| formula | symmetry | case | method | remark | result | expt. |
|---|---|---|---|---|---|---|
| V<sub>5</sub>Cr | Cmmm, orthorhombic | - | DFT-r2SCAN | - | volume 13.0 Å³/atom | - |
| GaPO4 | C2221 | (011) surface | DFT-r2SCAN | - | surface energy 0.92 J/m2 | - |
| AgCuGa<sub>2</sub>Te<sub>2</sub>S<sub>2</sub> | C2, monoclinic | - | r²SCAN+rVV10 | - | density 5.49 g/cm³; energy above competing phases 77 meV/atom; cohesive energy 3.50 eV/atom | - |
| In<sub>2</sub>V<sub>2</sub>O<sub>7</sub> | C2/m, monoclinic | - | r²SCAN+U | the magnetic order is undecided | largest atomic moment 0.87 μB; magnetisation 0.16 T; lead of parallel spins over the best other order 0.0 meV per magnetic atom | - |
| B2 CaPd (211) | - | - | DFT-r2SCAN | - | work function 2.82 eV | - |
| GdCuO<sub>2</sub> | R-3m, rhombohedral | - | DFT-r2SCAN | - | volume 16.0 Å³/atom | - |
| BeSnAsP (221) | Cc, monoclinic | - | DFT-r2SCAN | - | surface energy 0.94 J/m2 | - |
| Sr2Pd3As3 | Immm | - | DFT-r2SCAN | - | volume 21.1 Å³/atom | - |
| Bi<sub>3</sub>AsTe<sub>6</sub> | R3m, rhombohedral | - | rev-vdW-DF2 | - | formation energy -0.15 eV/atom | - |
| Ca<sub>3</sub>In<sub>4</sub>O<sub>9</sub> | Cmm2, orthorhombic | - | DFT-HSE06 | - | theoretical least direct gap 2.63 eV; density 4.61 g/cm³; energy above competing phases 183 meV/atom | - |
| TiTa<sub>3</sub>C<sub>4</sub> | Pm-3m, cubic | - | G₀W₀@r²SCAN | - | lifetime of electrons at 2 eV by G0W0 8.7 fs; inelastic mean free path of electrons at 2 eV by G0W0 3.9 nm; inelastic mean free path of electrons at 5 eV by G0W0 1.5 nm; lifetime of holes at 2 eV by G0W0 14.0 fs; inelastic mean free path of holes at 2 eV by G0W0 10.1 nm | - |
| tetragonal NdCo2Ge2 | I4/mmm | - | r²SCAN+rVV10 | - | formation energy -0.57 eV/atom | - |
| Sc<sub>5</sub>SiTe<sub>5</sub> (010) | C2/m, monoclinic | - | r²SCAN+rVV10 | - | surface energy 0.54 J/m2 | - |
| PbLa2Te4 | I-42d | (112) surface | r²SCAN+rVV10 | - | surface energy 0.53 J/m2 | - |
| MgCd<sub>2</sub>O<sub>3</sub> | Cmc2<sub>1</sub>, orthorhombic | - | DFT-r2SCAN | - | lattice thermal conductivity in its best direction at 300 K by the Boltzmann equation in r2SCAN 11.09 W/(m K); mean lattice thermal conductivity with one isotope of each element at 300 K by the Boltzmann equation in r2SCAN 8.91 W/(m K); share of the heat-carrying phonons' scattering that is by four-phonon collisions at 300 K by the Boltzmann equation in r2SCAN 11.2 %; free path beyond which half of the heat is carried at 300 K by the Boltzmann equation in r2SCAN 71.2 nm; lattice thermal conductivity along a at 300 K by the Boltzmann equation in r2SCAN 6.68 W/(m K); lattice thermal conductivity along b at 300 K by the Boltzmann equation in r2SCAN 8.25 W/(m K) | - |
| NiRuF<sub>6</sub> | R-3, rhombohedral | double counting: following, bands: r2scan, kelvin: 1000, wavelength: 633 | r²SCAN+DMFT at 1000 K with no U on the anions, paramagnetic, at long wavelengths | - | long-wave refractive index by DMFT 1.78 | - |
| Co2Si3 | Pcca | - | DFT-r2SCAN | - | formation energy -0.19 eV/atom | - |
| Gd4Ga2O9 | P21/c | - | DFT-r2SCAN | - | formation energy -3.19 eV/atom | - |
| Tl<sub>2</sub>Ru<sub>2</sub>O<sub>7</sub> pyrochlore | - | - | r²SCAN+DMFT at 600 K, paramagnetic, with an assumed rate for phonons | - | resistivity at 600 K by DMFT 247 μΩ cm; Seebeck coefficient at 600 K by DMFT 13.6 μV/K | - |
| Tl<sub>2</sub>Re<sub>3</sub>S<sub>6</sub> | C2/c, monoclinic | - | r²SCAN+rVV10 | - | formation energy -0.62 eV/atom | - |
| TaSe<sub>4</sub> | P4/mcc, tetragonal | - | r²SCAN+rVV10 | - | shear modulus 41 GPa; Young's modulus 100 GPa | - |
| CuBe2GaS4 | I-42m | - | Boltzmann equation in r²SCAN | - | share of the lattice thermal conductivity that is tunnelling between modes at 300 K by the Boltzmann equation in r2SCAN 0.77 %; ratio of the best direction's lattice thermal conductivity to the worst's at 300 K by the Boltzmann equation in r2SCAN 1.21; lattice thermal conductivity in its worst direction at 300 K by the Boltzmann equation in r2SCAN 17.57 W/(m K); mean width of the phonons, as a share of their frequency, at 300 K by the Boltzmann equation in r2SCAN 0.79 %; mean lattice thermal conductivity in r2SCAN at 300 K 20.1 W/(m K) | - |
| Ba2Lu2O5 | Ima2 | - | Boltzmann equation in r²SCAN | - | share of the lattice thermal conductivity that is tunnelling between modes at 300 K by the Boltzmann equation in r2SCAN 13.97 %; ratio of the best direction's lattice thermal conductivity to the worst's at 300 K by the Boltzmann equation in r2SCAN 1.09; lattice thermal conductivity in its worst direction at 300 K by the Boltzmann equation in r2SCAN 2.46 W/(m K); mean width of the phonons, as a share of their frequency, at 300 K by the Boltzmann equation in r2SCAN 3.43 %; mean lattice thermal conductivity in r2SCAN at 300 K 2.57 W/(m K) | - |
| lutetium hafnate | C2/m, monoclinic | - | Slack's formula on r²SCAN's elastic constants | - | lattice thermal conductivity at 300 K by Slack's formula 0.9 W/(m K) | - |
| MoAl<sub>3</sub> | Immm, orthorhombic | - | DFT-r2SCAN | - | density 4.91 g/cm³; energy above competing phases 44 meV/atom; cohesive energy 4.41 eV/atom; states at Fermi level 0.33 per eV per atom | - |
| Y<sub>4</sub>AgHg<sub>3</sub> | I4/mmm, tetragonal | - | DFT-PBEsol | - | volume 24.2 Å³/atom | - |
| NaAgGa2O4 | I-4 | - | DFT-r2SCAN | - | shear modulus 30 GPa; Young's modulus 81 GPa | - |
| Cu2NiSiO5 | C2/m | - | Boltzmann equation in r²SCAN+U | without scattering by spins | ratio of the best direction's lattice thermal conductivity to the worst's at 300 K by the Boltzmann equation in r2SCAN+U 2.50; lattice thermal conductivity in its worst direction at 300 K by the Boltzmann equation in r2SCAN+U 4.40 W/(m K); mean lattice thermal conductivity at 300 K by the Boltzmann equation in r2SCAN+U 7.07 W/(m K) | - |
| magnesium hydroxyfluoride | Pnma, orthorhombic | - | phonons at Γ and the response to a field (r²SCAN+rVV10) | - | static permittivity, as AMSET was given it 5.9; polar phonon's effective energy 76 meV | - |
| Sr<sub>4</sub>CdTl<sub>3</sub> (114) | I4/mmm, tetragonal | - | r²SCAN+rVV10 | - | work function 2.98 eV | - |
| stannite Cu<sub>2</sub>CdSnTe<sub>4</sub> | - | - | HSE06+D3 | - | theoretical least direct gap 0.88 eV; theoretical band gap with spin-orbit coupling 0.62 eV; density 6.25 g/cm³; energy above competing phases -1 meV/atom | density = 6.127 g/cm³ (stannite, 300 K, X-ray) |
| MgBeSe2 | I-42d | - | PBEsol, with HSE06's band energies | - | acoustic phonons' share of the electrons' resistance, to the nearest 5% 5 %; momentum relaxation time of electrons 44 fs; electron mobility from full matrix elements, along the best axis 220 cm²/(V s); size of the Seebeck coefficient with 10¹⁸ electrons per cm³, by that model 320 μV/K; electrons' density-of-states mass on HSE06's bands 0.38 mₑ; electron mobility in the basal plane, where the crystal is tetragonal, trigonal or hexagonal 220 cm²/(V s) | - |